cubic tungsten dinitride (Fd-3m, No. 227), vacancy on the N sublattice (VN); DD-RSH-CAM; transition level above valence band (+1/0) 1.81 eV; transition level below conduction band (+1/0) 0.00 eV
rhombohedral Bi₂TeS₂ (R3m, No. 160), N incorporated on the Te sublattice (NTe); r²SCAN+rVV10 with HSE06 band edges (remark: further charges may be stable); transition level above valence band (+1/-1) 0.06 eV; transition level below conduction band (+1/-1) 1.10 eV
SmOF (R-3m), Mg on Sm's site; hybrid DFT (HSE06) (remark: further charges may be stable; 4f levels left out); transition level above valence band (0/-1) 0.91 eV; transition level below conduction band (0/-1) 5.32 eV
PtSi3P2 (P1), interstitial H; r²SCAN with HSE06 band edges (remark: further charges may be stable); transition level above valence band (+1/-1) 0.94 eV; transition level below conduction band (+1/-1) 0.08 eV
monoclinic yttrium orthosilicate (P2₁/c, No. 14), Cl incorporated on the O sublattice (ClO), site 4e at 0.11 0.12 0.94; r²SCAN with HSE06 band edges (remark: further charges may be stable); transition level above valence band (+1/0) 5.52 eV; transition level below conduction band (+1/0) 1.00 eV
orthorhombic copper(I) dicyanamide (Cmcm, No. 63), vacancy on the N sublattice (VN), site 4c at 0 0.28 0.25; DD-RSH-CAM; transition level above valence band (+1/0) 2.70 eV; transition level below conduction band (+1/0) 2.09 eV; transition level above valence band (0/-1) 3.41 eV; transition level below conduction band (0/-1) 1.38 eV
orthorhombic bismuthyl nitrate (Pcca, No. 54), vacancy on the O sublattice (VO), site 4d at 0.25 0 0.01; hybrid DFT (HSE06) (remark: further charges may be stable); transition level above valence band (+2/0) 2.65 eV; transition level below conduction band (+2/0) 1.44 eV
tetradymite (Bi₂Te₂S) (R-3m, No. 166), S-on-Bi antisite (SBi); r²SCAN+rVV10 with HSE06 band edges (remark: further charges may be stable); transition level above valence band (0/-1) 0.41 eV; transition level below conduction band (0/-1) 0.38 eV
monoclinic Ca₂Sb₂S₅ (P2₁/c, No. 14), vacancy on the Sb sublattice (VSb), site 4e at 0.12 0.74 0.57; r²SCAN+rVV10 with HSE06 band edges; transition level above valence band (+1/-1) 0.61 eV; transition level below conduction band (+1/-1) 1.53 eV; transition level above valence band (-2/-3) 1.32 eV; transition level below conduction band (-2/-3) 0.83 eV
tetragonal Sn₃Ba₄O₁₀ (I4/mmm, No. 139), La incorporated on the Ba sublattice (LaBa), site 4e at 0 0 0.3; hybrid DFT (HSE06); transition level above valence band (+1/0) 3.11 eV; transition level below conduction band (+1/0) 0.01 eV
tetragonal strontium lanthanum gallate (I4mm, No. 107), Li incorporated on the Sr sublattice (LiSr); r²SCAN with HSE06 band edges; transition level above valence band (0/-1) 1.10 eV; transition level below conduction band (0/-1) 3.69 eV
orthorhombic platinum tetrafluoride (Fdd2, No. 43), Mn incorporated on the Pt sublattice (MnPt); hybrid DFT (HSE06) (remark: further charges may be stable); transition level above valence band (0/-1) 2.34 eV; transition level below conduction band (0/-1) 1.10 eV
trigonal In₂Sc₄O₉ (P-3c1, No. 165), Cr incorporated on the Sc sublattice (CrSc), site 4d at 1/3 2/3 0.31; r²SCAN with HSE06 band edges; transition level above valence band (+3/+2) 1.04 eV; transition level below conduction band (+3/+2) 4.39 eV; transition level above valence band (+2/+1) 1.31 eV; transition level below conduction band (+2/+1) 4.12 eV; transition level above valence band (+1/0) 1.85 eV; transition level below conduction band (+1/0) 3.58 eV
high-temperature germanium diselenide, native Ge interstitial (Geᵢ); DD-RSH-CAM (remark: further charges may be stable); transition level above valence band (+2/0) 1.59 eV; transition level below conduction band (+2/0) 1.66 eV
orthorhombic ZnSiN2 (Pna21), Zn vacancy; hybrid DFT (HSE06) (remark: further charges may be stable); transition level above valence band (+4/+1) 0.09 eV; transition level below conduction band (+4/+1) 4.74 eV; transition level above valence band (+1/0) 0.70 eV; transition level below conduction band (+1/0) 4.13 eV; transition level above valence band (0/-1) 1.14 eV; transition level below conduction band (0/-1) 3.69 eV
orthorhombic ordered Cd₀.₅Zn₀.₅Se (Pmn2₁, No. 31), Li incorporated on the Zn sublattice (LiZn); hybrid DFT (HSE06); transition level above valence band (0/-1) 0.07 eV; transition level below conduction band (0/-1) 1.78 eV